r2SCAN+DMFT at 600 K with a fixed double counting run on HoFe2B2 (space group I4/mmm) (remark: 4f levels left out) finished: visible light transmittance of a 10 nm metal film (DMFT) = 22 %, Eg from paramagnetic DMFT optics = 0.0 eV, DMFT optical spectral weight below 0.5 eV relative to band theory = 75 %, DMFT absorption coefficient at 5000 nm = 31.9 per μm, reflectivity at 5000 nm (DMFT) = 88 %, DMFT solar absorptance of a flat surface = 43.9 %
r2SCAN+DMFT at 600 K with no U on the anions and a fixed double counting run on Fe3RhAs8 (space group P2/m, No. 10) finished: visible light transmittance of a 10 nm metal film (DMFT) = 16 %, Eg from paramagnetic DMFT optics = 0.0 eV, DMFT optical spectral weight below 0.5 eV relative to band theory = 87 %, DMFT absorption coefficient at 5000 nm = 10.3 per μm, reflectivity at 5000 nm (DMFT) = 61 %, DMFT solar absorptance of a flat surface = 50.6 %
r2SCAN+DMFT at 600 K with a fixed double counting run on Mn3Fe5 (space group Cmmm, No. 65) finished: visible light transmittance of a 10 nm metal film (DMFT) = 17 %, Eg from paramagnetic DMFT optics = 0.0 eV, DMFT optical spectral weight below 0.5 eV relative to band theory = 58 %, DMFT absorption coefficient at 5000 nm = 36.4 per μm, reflectivity at 5000 nm (DMFT) = 87 %, DMFT solar absorptance of a flat surface = 29.3 %
r2SCAN+DMFT at 600 K with a fixed double counting run on Fe6Ga5 (space group C2/m, No. 12) finished: visible light transmittance of a 10 nm metal film (DMFT) = 24 %, Eg from paramagnetic DMFT optics = 0.0 eV, DMFT optical spectral weight below 0.5 eV relative to band theory = 89 %, DMFT absorption coefficient at 5000 nm = 23.5 per μm, reflectivity at 5000 nm (DMFT) = 81 %, DMFT solar absorptance of a flat surface = 44.4 %
r2SCAN+DMFT at 600 K with no U on the anions and a fixed double counting run on NdCo2AsN (space group Cmcm, No. 63) (remark: 4f levels left out) finished: visible light transmittance of a 10 nm metal film (DMFT) = 35 %, Eg from paramagnetic DMFT optics = 0.0 eV, DMFT optical spectral weight below 0.5 eV relative to band theory = 89 %, DMFT absorption coefficient at 5000 nm = 26.1 per μm, reflectivity at 5000 nm (DMFT) = 84 %, DMFT solar absorptance of a flat surface = 45.1 %
r2SCAN+DMFT at 600 K with a fixed double counting run on Mn5Ga3 (space group Cmmm, No. 65) finished: visible light transmittance of a 10 nm metal film (DMFT) = 22 %, Eg from paramagnetic DMFT optics = 0.0 eV, DMFT optical spectral weight below 0.5 eV relative to band theory = 45 %, DMFT absorption coefficient at 5000 nm = 21.7 per μm, reflectivity at 5000 nm (DMFT) = 79 %, DMFT solar absorptance of a flat surface = 42.7 %
r2SCAN+DMFT at 600 K with a fixed double counting run on L12 FeNi3 (space group Pm-3m) finished: visible light transmittance of a 10 nm metal film (DMFT) = 25 %, Eg from paramagnetic DMFT optics = 0.0 eV, DMFT optical spectral weight below 0.5 eV relative to band theory = 53 %, DMFT absorption coefficient at 5000 nm = 32.0 per μm, reflectivity at 5000 nm (DMFT) = 85 %, DMFT solar absorptance of a flat surface = 29 %
r2SCAN+DMFT at 600 K with a fixed double counting run on Zr2FeCo3 (space group R-3m, No. 166) finished: visible light transmittance of a 10 nm metal film (DMFT) = 14 %, Eg from paramagnetic DMFT optics = 0.0 eV, DMFT optical spectral weight below 0.5 eV relative to band theory = 96 %, DMFT absorption coefficient at 5000 nm = 28.2 per μm, reflectivity at 5000 nm (DMFT) = 84 %, DMFT solar absorptance of a flat surface = 32.4 %